Computed values

Sr3As2 (Fdd2)
functional: optB86b-vdW
calculated band gap: 0.8 eV

AuAg2Sn4 (C2/m), (001) plane strained biaxially by -1.5%
functional: r²SCAN
density of states within about 0.2 eV of the Fermi level: 0.367 states/eV per atom
energy relative to the unstrained cell: 3.334 meV/atom
mean in-plane stress, positive in tension: -1.449 GPa